Calculated properties

formula & space group & system & lab value & functional & remark & result \\
\hline
B1 Cd3 N3 & P4/mmm & uniaxially strained by +2% along [100], zero transverse strain & - & rev-vdW-DF2 & - & average DOS within approximately ±0.2 eV of the Fermi level 0.085 states/eV per atom \\
Ge-IV & - & - & - & DFT-PBE & - & average DOS within approximately ±0.2 eV of the Fermi level 0.205 states/eV per atom \\
Mo1 Ti1 & Cmmm & - & - & DFT (LDA) & - & average DOS within approximately ±0.2 eV of the Fermi level 1.182 states/eV per atom; mean carrier speed at the Fermi energy 4.503 10⁵ m/s \\
C1 Fe2 & Pnnm & (100)-plane biaxial strain: +3%, cell clamped out of plane & - & DFT-PBEsol & - & average DOS within approximately ±0.2 eV of the Fermi level 0.827 states/eV per atom; electron spin polarization in an energy window around EF -55.04 %; largest local magnetic moment (spin contribution) 1.733 Bohr magnetons; direction-averaged in-plane stress σip (positive for tension) 14.01 GPa \\
Co1 Cu2 Ni1 & Pmm2 & uniaxially strained by +1.5% along [001], zero transverse strain & - & DFT-PBE & - & average DOS within approximately ±0.2 eV of the Fermi level 0.998 states/eV per atom; mean carrier speed at the Fermi energy 2.595 10⁵ m/s; electron spin polarization in an energy window around EF -61.15 %; largest local magnetic moment (spin contribution) 1.681 Bohr magnetons; energy relative to the unstrained structure 1.701 meV/atom; tension-positive uniaxial stress 4.100 GPa \\
Nb1 Re1 S2 Se2 & P-6m2 & under biaxial strain of -1.5% in the (0001) plane & - & r2SCAN+D3(BJ) & - & average DOS within approximately ±0.2 eV of the Fermi level 0.710 states/eV per atom; energy relative to the unstrained structure 7.056 meV/atom; direction-averaged in-plane stress σip (positive for tension) -3.764 GPa \\
Nb1 Si4 V1 Zr2 & Pmmm & - & - & rSCAN & - & average DOS within approximately ±0.2 eV of the Fermi level 0.553 states/eV per atom \\
Mo1 Se4 Sn1 & P-6m2 & - & - & LDA (VWN) & - & average DOS within approximately ±0.2 eV of the Fermi level 0.338 states/eV per atom \\
rock-salt VH & Fm-3m & - & - & DFT-PBEsol & - & average DOS within approximately ±0.2 eV of the Fermi level 0.772 states/eV per atom; mean carrier speed at the Fermi energy 3.112 10⁵ m/s \\
Cu1 Li2 Mo1 Na1 Se4 & P-42m & - & - & rVV10 & not the ground state; doubtful & average DOS within approximately ±0.2 eV of the Fermi level 0.281 states/eV per atom; electron spin polarization in an energy window around EF 79.64 % \\
Sb2TiGaO6 & I4/m & at 12 GPa & - & DFT (LDA) & - & average DOS within approximately ±0.2 eV of the Fermi level 0.279 states/eV per atom \\
Al4 Ba1 Ge4 Zr1 & P2/m & - & - & DFT-PBEsol & - & average DOS within approximately ±0.2 eV of the Fermi level 0.437 states/eV per atom \\
VTiCN & P4/mmm & -2% uniaxial strain along [001] & - & DFT-r2SCAN & - & average DOS within approximately ±0.2 eV of the Fermi level 0.503 states/eV per atom; mean carrier speed at the Fermi energy 5.185 10⁵ m/s \\
Ni1 Pt1 W2 & Pmmm & - & - & revTPSS & - & average DOS within approximately ±0.2 eV of the Fermi level 0.742 states/eV per atom; mean carrier speed at the Fermi energy 3.657 10⁵ m/s \\
Mn1 S2 & Pnnm & -0.75% strain applied along the [100] axis & unstrained Mn1 S2 (Pa-3): ordered moment 5 μB (for Mn, 4.2 K) & DFT-PBEsol & - & average DOS within approximately ±0.2 eV of the Fermi level 0.278 states/eV per atom; largest local magnetic moment (spin contribution) 1.060 Bohr magnetons; energy relative to the unstrained structure 0.627 meV/atom; tension-positive uniaxial stress -1.930 GPa \\
Au1 Ga1 S1 Te1 & R3m & - & - & DFT-PBE & - & average DOS within approximately ±0.2 eV of the Fermi level 0.135 states/eV per atom \\